Calculated properties

LaBiMn2O6 (R3) by HSE => computed band-gap energy 0.26 eV
hexagonal BaS (barium sulfide) (P63/mmc) by HSE => computed band-gap energy 2.85 eV [expt.: BaS (rock salt, Fm-3m): band gap 3.8 eV]
orthorhombic H5O2F (P21212) by r2SCAN+rVV10 => computed band-gap energy 6.71 eV
tetragonal BaAl2Te4 (barium aluminum telluride) (I422) by HSE => computed band-gap energy 2.24 eV
GaSe (P-3m1) by evGW0 => computed band-gap energy 2.19 eV [expt.: GaSe (phase not stated): band gap 2.0 eV (approximate value)]
monoclinic NaZnNb3O9 (sodium zinc niobium oxide) (Cc) by HSE => computed band-gap energy 3.22 eV
cubic Ta3Ga intermetallic (Pm-3n) by r²SCAN => computed band-gap energy 0.00 eV
tetragonal BaCN2 by HSE => computed band-gap energy 3.83 eV
CaPbF4 (Fd-3m) by HSE => computed band-gap energy 5.89 eV
RhBO3 (R-3c) by evGW0 => computed band-gap energy 3.07 eV
Cs2NaYH6 (Fm-3m) by DD-r2SCANH with spin-orbit coupling => computed band-gap energy 5.32 eV
tetragonal Pt8Si (platinum silicide) (I4/mmm) by r²SCAN => computed band-gap energy 0.00 eV